Simulation summary

- InCd$_3$La$_6$ (Pmm2): r2SCAN (remark: without LO-TO splitting) ω$_{max}$(Γ) 133 cm-1